Simulation summary

Cr1 La1 Nd1 O4 (No. 107) / SevenNet-0 (machine-learned potential) / G_H 61.00 GPa / modulus of elasticity (Hill average) 159.3 GPa / elastic modulus C11 275.7 GPa / elastic modulus C12 123.8 GPa / elastic modulus C13 68.98 GPa / elastic modulus C33 192.1 GPa
In1 S1 Se1 Tl1 (No. 123) / PET-OMAD-S (machine-learned potential) / G_H 15.07 GPa / modulus of elasticity (Hill average) 41.54 GPa / elastic modulus C11 72.16 GPa / elastic modulus C12 45.15 GPa / elastic modulus C13 48.29 GPa / elastic modulus C33 86.53 GPa
Pb1 Si6 Sn1 (No. 160) / GFN1-xTB (tight binding) / G_H 13.27 GPa / modulus of elasticity (Hill average) 36.33 GPa / elastic modulus C11 93.13 GPa / elastic modulus C12 43.90 GPa / elastic modulus C13 21.57 GPa / elastic modulus C33 68.43 GPa
ordered ZnSn0.5Ge0.5O3 (No. 146) / DFT-PBEsol / G_H 88.85 GPa / modulus of elasticity (Hill average) 232.1 GPa / elastic modulus C11 352.8 GPa / elastic modulus C12 160.7 GPa / elastic modulus C13 126.8 GPa
Ge1 O8 Zr3 (No. 215) / MACE-MPA-0 (machine-learned potential) / G_H 81.63 GPa / modulus of elasticity (Hill average) 219.0 GPa / ν (Hill average) 0.341 / longitudinal sound velocity v_l (polycrystalline) 7.620 km s⁻¹ / polycrystalline transverse sound velocity 3.739 km s⁻¹ / elastic Debye temperature θ_D 558.1 K
wurtzite cadmium selenide / DFT-PBE / G_H 14.62 GPa / modulus of elasticity (Hill average) 39.58 GPa / elastic modulus C11 65.86 GPa / elastic modulus C12 37.86 GPa / elastic modulus C13 31.25 GPa; vs experiment: shear modulus 15.3 GPa, Young's modulus 41 GPa (polycrystal, 298 K), C11 70.46 GPa (hexagonal, single crystal, 298 K), C12 46.09 GPa (single crystal, 298 K), C13 39.3 GPa (hexagonal, point group 6mm, single crystal)
CdHgSe2 (P-4m2) / r2SCAN+D3(BJ) / G_H 13.99 GPa / modulus of elasticity (Hill average) 38.60 GPa / elastic modulus C11 77.55 GPa / elastic modulus C12 34.77 GPa / elastic modulus C13 48.14 GPa
As1 Ni2 P1 S2 (No. 4) / PET-OMat-S (machine-learned potential) / G_H 59.94 GPa / modulus of elasticity (Hill average) 151.2 GPa